Computed values

We ran harmonic transition-state theory on RPBE//rev-vdW-DF2 on the cleavage of adsorbed N₂H₄ into 2 surface-bound NH₂ fragments on the (0001) surface of ruthenium already carrying 2.5 acetylacetonate groups per square nanometer (1.59 nm² cell, acac: acetylacetonate) and found that its log10 of the rate constant of the forward reaction in s⁻¹ at 200 °C is 8.6, its log10 of the rate constant of the forward reaction in s⁻¹ at 300 °C is 9.5, its log10 of the rate constant of the forward reaction in s⁻¹ at 400 °C is 10.1 and its log10 of the site-normalized backward rate constant in s⁻¹ at unit coverages, 300 °C is -2.8.

When CH3CH(CH3)OH* → CH3CH(CH2)OH* + H* on Rh(111) precovered with 3.0 PF3/nm² (supercell area of 1.01 nm²) is calculated with harmonic transition-state theory on optB88-vdW//rev-vdW-DF2 (remark: the same calculation in rev-vdW-DF2 missed its lab check on clean surfaces' barriers; may be too fast, as any rise to the separated fragments isn't counted), the log10 of the rate constant of the forward reaction in s⁻¹ at 200 °C is 3.6, the log10 of the rate constant of the forward reaction in s⁻¹ at 300 °C is 5.0 and the log10 of the rate constant of the forward reaction in s⁻¹ at 400 °C is 6.0.